PBE0-D3(BJ)/SMD//B3LYP-D4 gives the aqueous reaction of H₂O₂ with Ge(GeH₃)₃-GeH₃ (a model cluster for germanium) that oxidizes the Ge–Ge bond (single-step oxidation in 1 M etchant, 3 extra water molecules treated explicitly) (remark: this method missed its lab check) a Gibbs energy of the transition state relative to the separated reactants (2 Ge-O bonds form, Ge-Ge breaks and O-O breaks, 25 °C) of 164.4 kJ/mol.

PBEsol ΔSCF on HSE06 geometries predicts that an O atom (bonded to 2 Si at 1.61 to 1.62 Å with an angle of 130°; 3.0 Å from the defect's centre; 1.8 Å into the amorphous Si2N2O from the interface) at a Si dangling bond (backed by three Si) with added F (charge 0; 0.3 Å into the Si from the interface) in a stack of Si₂N₂O on (001) silicon (remark: atoms' shifts narrowly missed their lab check; one small model of the interface) has a core-level O 1s binding-energy shift (relative to the same atom without the defect) of -0.10 eV, an initial-state part of the O 1s shift (relative to the same atom without the defect) of -0.19 eV and a final-state (screening) part of the O 1s shift (relative to the same atom without the defect) of 0.09 eV.

harmonic transition-state theory on r²SCAN+rVV10//rev-vdW-DF2 predicts that the reaction HCl* → Cl* + H* on Si-terminated Mo3Si(110) precovered with 11.8 N per nm² (1.35 nm² cell) (remark: the same calculation in rev-vdW-DF2 missed its lab check on clean surfaces' barriers; the layer has a lower arrangement that the search missed; the surface itself rearranges; counts from the reactant's rearranged layer; the top may be too high, as its layer is in a higher form than the reactant's; may include a further rebuilding of the surface; the barrier may be far too high, as the top wasn't joined to the reactant; any barrier to entering the layer is left out; no saddle, as the path falls straight to the products) has a log10 of the reaction probability per collision from the gas (300 °C, if the layer doesn't block it) of -2.4.

r2SCAN gives an O atom (bonded to 3 Ga at 1.80 to 1.95 Å) in amorphous oxide with a metal composition of In:Ga:Zn = 2:3:1 (quenched structure 5, no defects) (remark: such values missed their lab check; a learned potential made the glass) a quadrupole coupling C_Q of ¹⁷O of 4.97 MHz and a field-gradient asymmetry η of 0.29.

RPBE//rev-vdW-DF2 gives the reaction Rh(C2H4)2(acac)* → Rh(CH3C(O)CHC(CH2)O)(C2H4)2* + H* on Rh(100) (acac: acetylacetonate) (remark: this method puts whole depositions too far uphill) a reaction energy (each species adsorbed separately) of -0.35 eV.

HSE06 gives a defect pair of interstitial Cu and substitutional Sn in c-Si (charge 0, spin 1/2, about C2v symmetry, nucleus: Si with 4 Si at 2.36 to 2.38 Å and 1 Cu at 2.77 Å, 2.77 Å from the atom with the most spin) (remark: probably depends on the cell's size; the isotropic part lacks core polarization) an isotropic ²⁹Si hyperfine coupling a of -28.1 MHz and an axial ²⁹Si hyperfine coupling b (A∥ = a + 2b) of -0.36 MHz.

r²SCAN+rVV10 gives the reaction O-H* + TiCl4 → O-TiCl3* + HCl (first ligand exchange) on hydroxylated α-Al2O3(1-102), with 4.1 terminal OH and 4.1 bridging OH per nm² (1.22 nm² cell) (remark: other bonds change too) a calculated gap of the thin slab with its surface states (after the step, with any gaseous product gone) of 2.94 eV.

HSE06 predicts that a Hg dopant on a Ga site in zinc-blende GaP [F-43m] (charge 0, spin 1/2, about Cs symmetry, nucleus: Ga with 4 P at 2.33 to 2.37 Å, 2.33 Å from the atom with the most spin) (remark: probably depends on the cell's size; sensitive to the k-mesh; the isotropic part lacks core polarization) has an isotropic ⁶⁹Ga hyperfine coupling a of -35.0 MHz and an axial ⁶⁹Ga hyperfine coupling b (A∥ = a + 2b) of -1.06 MHz.

optB88-vdW//rev-vdW-DF2 gives SiHCl₃* dissociation to SiHCl₂* and Cl* on the Ni/Si-terminated NiSi(111) surface at a preadsorbed PF₃ coverage of 2.6 nm⁻² (in-plane cell area 1.16 nm²) (remark: not checked against measurements) a reaction energy (each species adsorbed separately) of -1.36 eV.

PBEsol on HSE06 geometries gives a defect pair of interstitial Cu and a Sn dopant on a Si site in low quartz (SiO₂) (charge +2, spin 1/2, about C1 symmetry, nucleus: O with 2 Si at 1.65 to 1.67 Å and 1 Cu at 2.22 Å, 2.22 Å from the atom with the most spin) an isotropic ¹⁷O hyperfine coupling a of -21.1 MHz, an axial ¹⁷O hyperfine coupling b (A∥ = a + 2b) of -9.54 MHz and a net spin on the atom (in its Voronoi cell) of 0.053 electrons.

PBEsol gives Zr diffusion along the (11-22)[1-100] symmetric tilt grain boundary in hcp Ru (remark: the same calculation in r2SCAN missed its lab check) a segregation energy from its most stable site in bulk Ru (negative if bound) of -0.61 eV.

transition-state theory with Eckart tunneling on CCSD(T)//ωB97X-D3(BJ) gives the gas-phase protolysis TaH2(CH3O)3 + H2 → TaH3(CH3O)2 + CH3OH (remark: the same calculation in ωB97M-V missed its lab check on rates; its basis overbinds saddles with such heavy atoms, so the barrier is probably too low) a log10 of the rate constant in cm³ molecule⁻¹ s⁻¹ (100 °C, high-pressure limit) of -28.5, a log10 of the rate constant in cm³ molecule⁻¹ s⁻¹ (200 °C, high-pressure limit) of -25.1, a log10 of the rate constant in cm³ molecule⁻¹ s⁻¹ (300 °C, high-pressure limit) of -22.8 and a log10 of the rate constant in cm³ molecule⁻¹ s⁻¹ (400 °C, high-pressure limit) of -21.3.

binary-encounter-Bethe (BEB) theory on G0W0 levels//ωB97X-D3(BJ) predicts that gaseous C3F3 (name: trifluoropropargyl radical) (remark: this method missed its lab check) has a peak total electron-impact ionization cross section of 8.53 Å².

HSE06 gives a defect pair of an Y dopant on a Zr site and a Si dopant on a Zr site in monoclinic ZrO₂ (charge 0, spin 1/2, about C1 symmetry, nucleus: O with 3 Zr at 2.12 to 2.27 Å and 1 O at 2.18 Å, with the most spin) (remark: a lower, rearranged state exists) a net p spin on the atom (in its PAW sphere) of 0.524 electrons.

RPBE on r²SCAN geometries gives an extra Be atom in amorphous TaB2 (relaxed from the largest voids, mean over sites) (remark: the same calculation in r2SCAN missed its lab check; a learned potential made the glass; some hops don't start from their lowest state; other atoms move most in some hops; single hops understate the barrier to diffusion) a barrier of the easiest single hop of 1.27 eV and a solution energy at the easiest hop's saddle (against bulk Be) of 1.18 eV.

HSE06 on r²SCAN geometries predicts that an O atom (bonded to 1 In and 2 Ga; 3.76 Å from the defect) at interstitial H (charge +1; as a hydroxyl; nearest metals Ga at 2.4 Å, Ga at 2.7 Å, In at 2.8 Å, In at 2.8 Å and In at 2.8 Å) in amorphous In-Ga-O with In:Ga = 1:1 (remark: such values missed their lab check; a learned potential made the glass) has a quadrupole coupling C_Q of ¹⁷O of 5.18 MHz.

rev-vdW-DF2 gives Al(N(CH3)2)3 adsorbed on Al/Ni-terminated NiAl(110) precovered with 12.2 Al per nm² (in-plane cell area 1.64 nm²) a shortest bond from adsorbate Al to surface Al of 2.57 Å, a shortest bond from adsorbate N to surface Al of 1.99 Å, a longest Al-N bond length within the adsorbate of 2.00 Å and a longest C-N bond length within the adsorbate of 1.50 Å.

LAK on r²SCAN geometries gives crystalline silicon (Fd-3m) with 3.9×10²⁰ cm⁻³ of indium impurities occupying 0.781% of the lattice sites (non-SOC calculation, ordered array of neutral impurities, host at its undoped r2SCAN lattice constants) (remark: not checked against measurements) a number of free holes per dopant of 1.

r2SCAN gives brittle cleavage along a (100) sheet of V solutes occupying Ti lattice sites in TiN [Fm-3m] (V coverage 2.79 nm⁻², i.e. 1 per 4 surface primitive cells, neutral supercell, 2.12 Å interplanar spacing at the cut, both fracture faces terminated by Ti and N) a rigid separation energy (at a rigid opening of 2.2 Å) of 3.379 J/m² and a rigid separation energy (rigidly separated, far apart) of 3.669 J/m².

rev-vdW-DF2 gives the reaction Ru(Me-amd)(CO)2* → Ru(Me-amd)(CO)* + CO* on Al/Ru-terminated RuAl(110) (Me-amd: N,N'-dimethylacetamidinate) (remark: an earlier saddle may be higher) a Ru-O distance in the transition state (breaking bond) of 2.79 Å, a magnitude of the transition state's imaginary frequency (rigid slab) of 107 cm-1, a net Bader charge on the adsorbate in the transition state of -1.61 e and a zero-point correction to the forward barrier of -0.01 eV.

r2SCAN predicts that a Ga DB (As_2O back-bonded) near Al₂O₃/GaAs(001) with Ga termination (0.8 Å into the GaAs from interface 1, the upper cation-terminated (001) face of GaAs against Al2O3, total charge 0, reaction: among the atoms of Ga-H + HF, a step that breaks Ga-H, Al-O, Al-O, O-Al and F-H and forms Ga-O, O-Al, O-Al, Al-F, Al-F, Al-O, Al-O and H-H) (remark: one path at one site in one model; the products have a lower arrangement; not checked against measurements) has an energy of the final state relative to the neutral passivated site alone and HF in the gas of -0.59 eV.

r²SCAN molecular dynamics gives the recoil ejection of Se from the surface of single-layer WSe₂ (velocity given to the outermost Se atom at 50° from the outward normal, random unshadowed azimuth, Se-W bonds to the surface: 3, 1.51 nm² cell, T = 0 K) (remark: not checked against measurements) an outward kinetic energy left to the Se once it has escaped (estimated after a recoil of 7.022 eV) of 0.25 eV, an outward kinetic energy left to the Se once it has escaped (estimated after a recoil of 7.884 eV) of 1.09 eV and an outward kinetic energy left to the Se once it has escaped (estimated after a recoil of 13.14 eV) of 4.30 eV.

r²SCAN on r²SCAN+rVV10 geometries predicts that a surface Ir atom (bonded to 9 Ir, and to O of the adsorbate; level with the adsorbate-free surface's top heavy atom; one of 3 alike) beside intact adsorbed Ir(acac)3 on bare Ir(111) (coverage 0.63 per nm²) has a Bader charge of Ir (ground state) of 0.20 e, a Bader charge of Ir (with the core hole, counting its charge) of 0.02 e and a range of the initial-state Ir 4f7/2 shifts over the like atoms (highest less lowest) of 0.17 eV.

HSE06 on r²SCAN+rVV10 geometries predicts that α-In₂Se₃-type Al₂S₂Se QL, atomic order S-Al-Se-Al-S (bottom first) (AbCaB form, metals in octahedral sites and middle anion centred, fixed polar-phase cell) (remark: not checked against measurements) has an energy relative to the polar form of 109.77 meV per 5-atom cell.